Crystal & System & Functional & Remark & Result \\
\hline
bare (111) face of copper & reaction HfCp(NMe2)3 → C11H22HfN3* + H* (by C-H scission; HfCp(NMe2)3 = (cyclopentadienyl)tris(dimethylamido)hafnium) at a full inhibitor layer of 1,3-dimethylimidazol-2-ylidene (bound by IMe → C5H7N2* + ½ H2; 3.4 per nm²), 1.48 nm² supercell, gas pressure 10 Pa & transition-state theory on optB88-vdW//r2SCAN+rVV10 & not checked against measurements; a product has no bond to the surface, and might desorb; the inhibitors move aside, over an unknown barrier; with estimated vibrations & decadic logarithm of the reverse reaction rate constant, k in s⁻¹, at 250 °C 7.9 \\
non-crystalline HfO$_2$ with 6.7 surface OH groups per square nanometer & reaction [C4H9S]* + MoO2Cl2 → Cl* + [C4H9S]MoO2Cl at a full inhibitor layer of butanethiol (bound by BuSH + OH* → C4H9S* + H2O; 3.3 per nm²), 1.19 nm² supercell, gas pressure 10 Pa & transition-state theory on optB88-vdW//r2SCAN+rVV10 & not checked against measurements; from a constrained structure, not a true saddle; in the adsorbed product the ligand only bridges to the surface; one patch of a glass that a learned potential made; the constraint may raise the top; the products lie above the transition state; with estimated vibrations & decadic logarithm of the reverse reaction rate constant, k in s⁻¹, at 400 °C 13.0 \\